## an isolated pair of neutral Cu and Rh atoms, lowest electronic state found, head-on collision, by centre-of-mass energy
scalar-relativistic r2SCAN results
remark: not checked against measurements
distance of closest approach (at 1 eV): 1.760 Å
distance of closest approach (at 3 eV): 1.673 Å
distance of closest approach (at 10 eV): 1.499 Å
distance of closest approach (at 30 eV): 1.292 Å
distance of closest approach (at 100 eV): 1.047 Å
distance of closest approach (at 300 eV): 0.822 Å

## Li–Au pair (neutral atoms, isolated), lowest electronic state found, head-on collision, by centre-of-mass energy
scalar-relativistic PBE0 results
remark: not checked against measurements
distance of closest approach (at 1 eV): 1.543 Å
distance of closest approach (at 3 eV): 1.441 Å
distance of closest approach (at 10 eV): 1.244 Å
distance of closest approach (at 30 eV): 1.015 Å
distance of closest approach (at 100 eV): 0.757 Å
distance of closest approach (at 300 eV): 0.545 Å

## Na–Sn pair (neutral atoms, isolated), lowest electronic state found, head-on collision, by centre-of-mass energy
scalar-relativistic MP2 results
remark: not checked against measurements
distance of closest approach (at 1 eV): 2.050 Å
distance of closest approach (at 3 eV): 1.864 Å
distance of closest approach (at 10 eV): 1.560 Å
distance of closest approach (at 30 eV): 1.270 Å
distance of closest approach (at 100 eV): 0.995 Å
distance of closest approach (at 300 eV): 0.749 Å

## C–Ga pair (neutral atoms, isolated), lowest electronic state found, head-on collision, by centre-of-mass energy
scalar-relativistic LDA results
remark: not checked against measurements
distance of closest approach (at 1 eV): 1.376 Å
distance of closest approach (at 3 eV): 1.311 Å
distance of closest approach (at 10 eV): 1.172 Å
distance of closest approach (at 30 eV): 0.979 Å
distance of closest approach (at 100 eV): 0.734 Å
distance of closest approach (at 300 eV): 0.539 Å

## Rh–Pd pair (neutral atoms, isolated), lowest electronic state found, head-on collision, by centre-of-mass energy
scalar-relativistic ωB97M-V results
remark: not checked against measurements
distance of closest approach (at 1000 eV): 0.696 Å
distance of closest approach (at 3000 eV): 0.498 Å

## an isolated pair of neutral Si and Ir atoms, lowest electronic state found, head-on collision, by centre-of-mass energy
scalar-relativistic CCSD(T) results
remark: not checked against measurements; lacks spin-orbit coupling, which matters here
distance of closest approach (at 1 eV): 1.623 Å
distance of closest approach (at 3 eV): 1.571 Å
distance of closest approach (at 10 eV): 1.449 Å
distance of closest approach (at 30 eV): 1.271 Å
distance of closest approach (at 100 eV): 1.035 Å
distance of closest approach (at 300 eV): 0.805 Å

## Ni–Sn pair (neutral atoms, isolated), lowest electronic state found, head-on collision, by centre-of-mass energy
scalar-relativistic r2SCAN results
remark: not checked against measurements
distance of closest approach (at 1000 eV): 0.619 Å
distance of closest approach (at 3000 eV): 0.4476 Å

## Se–Ir pair (neutral atoms, isolated), lowest electronic state found, head-on collision, by centre-of-mass energy
scalar-relativistic PBE0 results
remark: not checked against measurements; lacks spin-orbit coupling, which matters here
distance of closest approach (at 1 eV): 1.737 Å
distance of closest approach (at 3 eV): 1.682 Å
distance of closest approach (at 10 eV): 1.558 Å
distance of closest approach (at 30 eV): 1.384 Å
distance of closest approach (at 100 eV): 1.150 Å

## In–Cs pair (neutral atoms, isolated), lowest electronic state found, head-on collision, by centre-of-mass energy
scalar-relativistic ωB97M-V results
remark: not checked against measurements
distance of closest approach (at 1000 eV): 0.740 Å
distance of closest approach (at 3000 eV): 0.532 Å

## an isolated pair of neutral Si and Ge atoms, lowest electronic state found, head-on collision, by centre-of-mass energy
scalar-relativistic PBE0 results
remark: not checked against measurements
distance of closest approach (at 1 eV): 1.684 Å
distance of closest approach (at 3 eV): 1.597 Å
distance of closest approach (at 10 eV): 1.421 Å
distance of closest approach (at 30 eV): 1.190 Å
distance of closest approach (at 100 eV): 0.910 Å
distance of closest approach (at 300 eV): 0.694 Å

## O–Co pair (neutral atoms, isolated), lowest electronic state found, head-on collision, by centre-of-mass energy
scalar-relativistic PBE0 results
remark: not checked against measurements
distance of closest approach (at 1000 eV): 0.3793 Å
distance of closest approach (at 3000 eV): 0.2362 Å

## an isolated pair of neutral K and Ga atoms, lowest electronic state found, head-on collision, by centre-of-mass energy
scalar-relativistic PBE0 results
remark: not checked against measurements
distance of closest approach (at 1000 eV): 0.518 Å
distance of closest approach (at 3000 eV): 0.3468 Å

## Fe–Ga pair (neutral atoms, isolated), lowest electronic state found, head-on collision, by centre-of-mass energy
scalar-relativistic LDA results
remark: not checked against measurements
distance of closest approach (at 1000 eV): 0.534 Å
distance of closest approach (at 3000 eV): 0.3803 Å

## Mg–Ni pair (neutral atoms, isolated), lowest electronic state found, head-on collision, by centre-of-mass energy
scalar-relativistic CCSD(T) results
remark: not checked against measurements
distance of closest approach (at 3000 eV): 0.2875 Å

## an isolated pair of neutral Na and Ru atoms, lowest electronic state found, head-on collision, by centre-of-mass energy
scalar-relativistic r2SCAN results
remark: not checked against measurements
distance of closest approach (at 1 eV): 1.950 Å
distance of closest approach (at 3 eV): 1.768 Å
distance of closest approach (at 10 eV): 1.484 Å
distance of closest approach (at 30 eV): 1.233 Å
distance of closest approach (at 100 eV): 0.956 Å
distance of closest approach (at 300 eV): 0.708 Å

## O–Zr pair (neutral atoms, isolated), lowest electronic state found, head-on collision, by centre-of-mass energy
scalar-relativistic ωB97M-V results
remark: not checked against measurements
distance of closest approach (at 1000 eV): 0.4327 Å
distance of closest approach (at 3000 eV): 0.2817 Å

## Mg–Co pair (neutral atoms, isolated), lowest electronic state found, head-on collision, by centre-of-mass energy
scalar-relativistic Hartree-Fock results
remark: not checked against measurements
distance of closest approach (at 3000 eV): 0.2843 Å

## an isolated pair of neutral Sc and I atoms, lowest electronic state found, head-on collision, by centre-of-mass energy
scalar-relativistic Hartree-Fock results
remark: not checked against measurements
distance of closest approach (at 1 eV): 2.114 Å
distance of closest approach (at 3 eV): 2.006 Å
distance of closest approach (at 10 eV): 1.792 Å
distance of closest approach (at 30 eV): 1.514 Å
distance of closest approach (at 100 eV): 1.172 Å
distance of closest approach (at 300 eV): 0.878 Å

## Li–C pair (neutral atoms, isolated), lowest electronic state found, head-on collision, by centre-of-mass energy
scalar-relativistic ωB97M-V results
remark: not checked against measurements
distance of closest approach (at 1 eV): 1.271 Å
distance of closest approach (at 3 eV): 1.172 Å
distance of closest approach (at 10 eV): 0.915 Å
distance of closest approach (at 30 eV): 0.639 Å
distance of closest approach (at 100 eV): 0.4189 Å
distance of closest approach (at 300 eV): 0.2662 Å

## an isolated pair of neutral He and Ca atoms, lowest electronic state found, head-on collision, by centre-of-mass energy
scalar-relativistic r2SCAN results
remark: not checked against measurements
distance of closest approach (at 1 eV): 1.854 Å
distance of closest approach (at 3 eV): 1.491 Å
distance of closest approach (at 10 eV): 1.164 Å
distance of closest approach (at 30 eV): 0.856 Å
distance of closest approach (at 100 eV): 0.557 Å
distance of closest approach (at 300 eV): 0.3665 Å

## As–Ru pair (neutral atoms, isolated), lowest electronic state found, head-on collision, by centre-of-mass energy
scalar-relativistic ωB97M-V results
remark: not checked against measurements
distance of closest approach (at 1 eV): 1.748 Å
distance of closest approach (at 3 eV): 1.676 Å
distance of closest approach (at 10 eV): 1.533 Å
distance of closest approach (at 30 eV): 1.346 Å
distance of closest approach (at 100 eV): 1.105 Å
distance of closest approach (at 300 eV): 0.866 Å

## Cl–Pt pair (neutral atoms, isolated), lowest electronic state found, head-on collision, by centre-of-mass energy
scalar-relativistic PBE0 results
remark: not checked against measurements
distance of closest approach (at 300 eV): 0.836 Å
distance of closest approach (at 1000 eV): 0.603 Å
distance of closest approach (at 3000 eV): 0.4253 Å

## O–Ir pair (neutral atoms, isolated), lowest electronic state found, head-on collision, by centre-of-mass energy
scalar-relativistic Hartree-Fock results
remark: not checked against measurements
distance of closest approach (at 300 eV): 0.684 Å
distance of closest approach (at 1000 eV): 0.4862 Å
distance of closest approach (at 3000 eV): 0.3298 Å

## Al–Rb pair (neutral atoms, isolated), lowest electronic state found, head-on collision, by centre-of-mass energy
scalar-relativistic PBE0 results
remark: not checked against measurements
distance of closest approach (at 1 eV): 2.332 Å
distance of closest approach (at 3 eV): 2.042 Å
distance of closest approach (at 10 eV): 1.669 Å
distance of closest approach (at 30 eV): 1.350 Å
distance of closest approach (at 100 eV): 1.013 Å
distance of closest approach (at 300 eV): 0.728 Å

## an isolated pair of neutral Si and Sb atoms, lowest electronic state found, head-on collision, by centre-of-mass energy
scalar-relativistic r2SCAN results
remark: not checked against measurements; the basis may hold a barely bound electron too tightly
distance of closest approach (at 3000 eV): 0.3733 Å

## system of two uncharged Si atoms in free space, lowest electronic state found, head-on collision, by centre-of-mass energy
scalar-relativistic CCSD(T) results
remark: not checked against measurements
distance of closest approach (at 1 eV): 1.631 Å
distance of closest approach (at 3 eV): 1.549 Å
distance of closest approach (at 10 eV): 1.379 Å
distance of closest approach (at 30 eV): 1.138 Å
distance of closest approach (at 100 eV): 0.834 Å
distance of closest approach (at 300 eV): 0.606 Å

## B–Si pair (neutral atoms, isolated), lowest electronic state found, head-on collision, by centre-of-mass energy
scalar-relativistic r2SCAN results
remark: not checked against measurements
distance of closest approach (at 1 eV): 1.400 Å
distance of closest approach (at 3 eV): 1.330 Å
distance of closest approach (at 10 eV): 1.174 Å
distance of closest approach (at 30 eV): 0.933 Å
distance of closest approach (at 100 eV): 0.647 Å
distance of closest approach (at 300 eV): 0.4467 Å

## K–Bi pair (neutral atoms, isolated), lowest electronic state found, head-on collision, by centre-of-mass energy
scalar-relativistic LDA results
remark: not checked against measurements
distance of closest approach (at 300 eV): 0.896 Å
distance of closest approach (at 1000 eV): 0.643 Å
distance of closest approach (at 3000 eV): 0.450 Å

## Xe–Pb pair (neutral atoms, isolated), lowest electronic state found, head-on collision, by centre-of-mass energy
scalar-relativistic Hartree-Fock results
remark: not checked against measurements
distance of closest approach (at 300 eV): 1.068 Å
distance of closest approach (at 1000 eV): 0.797 Å
distance of closest approach (at 3000 eV): 0.582 Å

## Si–Cr pair (neutral atoms, isolated), lowest electronic state found, head-on collision, by centre-of-mass energy
scalar-relativistic CCSD(T) results
remark: not checked against measurements; less sure, as one determinant describes the pair poorly
distance of closest approach (at 300 eV): 0.675 Å

## O–Ta pair (neutral atoms, isolated), lowest electronic state found, head-on collision, by centre-of-mass energy
scalar-relativistic LDA results
remark: not checked against measurements; lacks spin-orbit coupling, which matters here
distance of closest approach (at 1 eV): 1.260 Å
distance of closest approach (at 3 eV): 1.236 Å
distance of closest approach (at 10 eV): 1.167 Å
distance of closest approach (at 30 eV): 1.045 Å
distance of closest approach (at 100 eV): 0.856 Å

## an isolated pair of neutral Sn and W atoms, lowest electronic state found, head-on collision, by centre-of-mass energy
scalar-relativistic PBE0 results
remark: not checked against measurements
distance of closest approach (at 300 eV): 0.986 Å
distance of closest approach (at 1000 eV): 0.741 Å
distance of closest approach (at 3000 eV): 0.546 Å